Task: estimate the ωB97M-V//ωB97X-D3(BJ) result for the gas-phase dissociative electron attachment e⁻ + In(CH2Ph)Cl2 → InCl2⁻ + CH2Ph (remark: not checked against measurements).
Answer: thermodynamic threshold (T = 0 K) -1.13 eV

Q: What does r²SCAN+rVV10 give for bare Al(111)?
A: The electron work function is 4.17 eV.

Task: estimate the CCSD(T)//ωB97X-D3(BJ) result for the gas-phase electron-impact dissociative ionization e + CHF2Br → CHF2⁺ + Br + 2e.
Answer: thermodynamic threshold (T = 0 K) 11.60 eV

Task: estimate the r²SCAN+rVV10 result for an isolated slab with 2 metal-atom layers built from bulk ferroelectric Pca21 HfO2 in the (100) orientation (polar c axis, optimized in-plane lattice constants, as-cut surface areas used, unpassivated) (remark: not checked against measurements; the film left that phase as it relaxed, and what it became depends on the search).
Answer: lower principal in-plane strain from the bulk's lattice (positive if tensile) -8.62 %, higher principal in-plane strain from the bulk's lattice (positive if tensile) 9.98 % and energy gained by relaxing the in-plane lattice 477.8 meV per cation

Q: What does HSE06 on r²SCAN geometries give for a Zn atom (bonded to 4 O; 3.06 Å from the defect) at an O vacancy holding one H (charge -1; as H on metal; the missing O was bonded to 2 In and 2 Zn; nearest metals In at 1.7 Å, Zn at 1.8 Å, In at 2.1 Å, Zn at 2.3 Å and Ga at 3.4 Å) in amorphous InGaZnO4 of low density (5.24 g/cm³) (remark: such values missed their lab check; a learned potential made the glass; it may ionize in a larger cell; metals trap two of the electrons, and in HSE06 such forms are almost never as stable as charge +1)?
A: The ⁶⁷Zn quadrupolar coupling constant C_Q is -11.2 MHz.

Q: What does CCSD(T)//ωB97X-D3(BJ) give for the gas-phase ion-pair formation e⁻ + ZrF3(NH2) → ZrF3⁺ + NH2⁻ + e⁻ (remark: not checked against measurements)?
A: The thermodynamic threshold (T = 0 K) is 11.59 eV.

Q: What does ωB97M-V//ωB97X-D3(BJ) give for gaseous TaCl2(OMe)⁻ (doublet, anion of: dichloro(methoxo)tantalum)?
A: The Eel(quartet) − Eel(doublet) is 0.29 eV.

Task: estimate the r²SCAN+rVV10 result for the reaction [C2F3O2]* + HfCp(NMe2)3 → NMe2* + [C2F3O2]Hf(C5H5)(NMe2)2* (HfCp(NMe2)3 = (cyclopentadienyl)tris(dimethylamido)hafnium) at a full inhibitor layer of CF3COOH (bound by CF3COOH → C2O2F3* + ½ H2; 6.1 per nm²) on clean Cu(111) (simulation cell cross-section 1.48 nm²) (remark: not checked against measurements; a surface atom is drawn up, over an unknown barrier; an unconfirmed saddle; its electronic state is in doubt; the adsorbed precursor is ionized, so this holds only at about one per cell).
Answer: activation barrier relative to the adsorbed state 2.52 eV

Task: estimate the r²SCAN with semicore states result for the 12 Zn atoms in amorphous oxide with a metal composition of In:Ga:Zn = 1:4:1 (quenched structure 1, no defects) (remark: such values missed their lab check; a learned potential made the glass).
Answer: mean absolute ⁶⁷Zn quadrupolar coupling constant C_Q over all sites 23.8 MHz, magnitude of the ⁶⁷Zn quadrupole coupling constant C_Q averaged over the 9 atoms with 4 O nearest neighbors 26.5 MHz and magnitude of the ⁶⁷Zn quadrupole coupling constant C_Q averaged over the 3 atoms with 5 O nearest neighbors 15.6 MHz

Q: What does r²SCAN+rVV10//rev-vdW-DF2 give for SiBrN(CH3)2* → N(CH3)2* + SiBr* on Si-terminated C54-TiSi2(111) (remark: the same calculation in rev-vdW-DF2 missed its lab check)?
A: The activation energy from the adsorbed reactant is 0.61 eV.

Q: What does r²SCAN+rVV10 on r²SCAN geometries give for an added Fe atom in a-SiO2 (net charge -1, Fermi energy at midgap, cell average over ground-state sites) (remark: not checked against measurements; a learned potential made the glass)?
A: The solution energy relative to bulk Fe is 5.27 eV and the solution energy relative to a free Fe atom is 0.38 eV.

Task: estimate the r2SCAN result for an In atom (bonded to 4 O; to 6 O without the defect; 2.39 Å from the defect) at an O vacancy (charge +2; the missing O was bonded to 3 In and 1 Ga; nearest metals In at 2.4 Å, In at 2.4 Å, In at 2.7 Å, Ga at 3.0 Å and Ga at 3.5 Å) in amorphous indium gallium oxide with an atomic In:Ga ratio of 3:1 (remark: such values missed their lab check, which had only other elements; a learned potential made the glass; includes a lasting rearrangement of the glass; the sign means little, as η is near 1).
Answer: QCC C_Q for In-115 -321 MHz and electric field gradient asymmetry parameter 0.99

Q: What does HSE06 give for interstitial S (S_i) diffusion in β-trisilicon tetranitride (path: the lowest for long-range travel along one line, charge 0) (remark: not checked against measurements)?
A: The activation barrier for hopping is 0.86 eV, the migration volume ΔVm = ∂Em/∂P is -1.7 Å^3, the strain derivative of the migration barrier for biaxial strain in the (001) plane (tensile positive) is 33 meV/%, the lowest (signed) strain coefficient of the migration energy among orientations, under uniaxial tension along [100] is -105 meV/% and the upper limit over orientations of the slope of hopping barrier versus tensile strain, uniaxial loading along [100] is 91 meV/%.

Task: estimate the ωB97M-V//ωB97X-D3(BJ) result for gaseous GeHI2 (name: diiodogermyl radical) (remark: not checked against measurements; probably a little low, as the bonds to iodine come out too short).
Answer: EA_v 2.38 eV and VDE (anion) 3.66 eV

Q: What does r²SCAN+rVV10 give for CH3 on the bare rhodium (111) surface (adsorbed without dissociation, 1.01/nm²)?
A: The shortest C_ads–Rh_surf bond distance is 2.23 angstrom and the maximum adsorption-induced C–H bond length change is 0.038 angstrom.

Task: estimate the r²SCAN-D4//ωB97X-D3(BJ) result for Br atom elimination from SbFBr upon gas-phase electron capture to leave the SbF⁻ anion (remark: not checked against measurements).
Answer: thermodynamic threshold (T = 0 K) 1.66 eV

Task: estimate the r²SCAN-D4/SMD//B3LYP-D4 result for the aqueous cleavage of the Si-N bond of Si(NH2)2(OH)-NHSiH3 (a cluster model of silicon nitride) by H3PO4 with H3O⁺ (3 further explicit waters, etchant at 1 mol/L, its parts already together, associative path) (remark: this method missed its lab check).
Answer: G(reactant complex) − G(separated reactants) at 25 °C -39.6 kJ mol⁻¹, ΔG‡(TS1) vs. separated reactants (Si–O formation, 25 °C) -35.2 kJ mol⁻¹, G_rel of the 1st intermediate (adduct, T = 25 °C, referenced to separated reactants) -100.5 kJ mol⁻¹, G_rel of the 2nd TS (H transfer, 25 °C, reference: reactants at infinite separation) -60.8 kJ mol⁻¹, free energy of intermediate 2 (an adduct) with respect to the isolated reactants at 25 °C -72.9 kJ mol⁻¹ and free energy of the third activated complex (H transfer) relative to the sum of the individual reactant free energies at 25 °C -65.4 kJ mol⁻¹

Task: estimate the r2SCAN result for F occupying the oxygen site in amorphous 2:1:3 In-Ga-Zn oxide (net charge +1, threefold-coordinated fluoride, F–Zn distance 2.13 Å, F–In distances 2.14 and 2.40 Å) (remark: a learned potential made the glass).
Answer: largest harmonic vibrational wavenumber with only the defect atoms free to move 365 1/cm and Bader charge of that F -0.80 e

Task: estimate the HSE06 result for S on Te's site in ZnTe in F-43m (with the pure elements as reservoirs) (remark: not checked against measurements).
Answer: defect formation enthalpy with the Fermi energy at midgap -0.52 eV, lowest-formation-energy charge state at midgap 0.00 e and formation energy at the VBM for charge state 0 -0.52 eV

Q: What does ωB97M-V//r²SCAN+rVV10 with a CCSD(T) cluster correction give for the etch step (*O)3Si(OH) + SF4(g) → (*O)3SiF + SF3(OH)(g) (SF4 replacing OH) on hydroxylated α-cristobalite SiO2(101) surface with a single-silanol density of 4.9 OH/nm² (1.63 nm^2 surface supercell) (remark: not checked against measurements)?
A: The adsorption energy before reaction (negative if bound) is -0.45 eV, the E_rxn, isolated reactants to isolated products is -0.55 eV, the reaction energy before product desorption, relative to the separated reactants is -0.52 eV and the desorption energy of the gaseous reaction product is -0.03 eV.

Q: What does HISS + one-dimensional multiphonon theory with HSE06 coupling give for a Si vacancy (V_Si) in disilicon dinitride oxide in Cmc21, No. 36 (overall spin moment 1 μB when the defect charge is -1, 0 μB when it is -2, metastable arrangement when it is -1) (remark: one charge is never the lowest (negative U); from an extrapolated curve; other routes probably dominate; such values missed their lab check badly, and real capture can be far faster)?
A: The direct multiphonon-emission cross section for valence-band hole capture at 300 K, q = -2 is 1.4e-18 cm².

Task: estimate the LDA result for polar orthorhombic HfO2 with Sn substituting for 6.25% of the cations ((111) layer strained biaxially by 0%, random alloy modelled by a single Hf30Sn2O64 SQS, no domain walls, long axis as 1 and polarization direction as 3, fluorite taken as the nonpolar reference) (remark: not checked against measurements).
Answer: second-order elastic constant C11 412 GPa, second-order elastic constant C22 414 GPa, second-order elastic constant C33 398 GPa, second-order elastic constant C23 138 GPa, second-order elastic constant C13 125 GPa and second-order elastic constant C12 166 GPa

Task: estimate the r²SCAN-D4//ωB97X-D3(BJ) result for the gas-phase dissociative ionization e⁻ + tBuCHO → (CH3)2CCHO + CH3⁺ + 2 e⁻ (parent molecule: 2,2-dimethylpropanal).
Answer: thermodynamic threshold (T = 0 K) 12.85 eV

Q: What does r²SCAN+rVV10 give for the band of the bend of GeH bonded to three Ge (4 modes per cell) at the reacting site after the step PH3(g) → PH2* + H* (at two bonded surface atoms (bare Ge and bare Ge)) on otherwise H-covered Ge(110) (1.4 nm² cell) (remark: the product may have lower forms)?
A: The harmonic band position averaged over modes with intensities as weights is 568 1/cm and the harmonic wavenumber after deuteration (H → D) is 406 1/cm.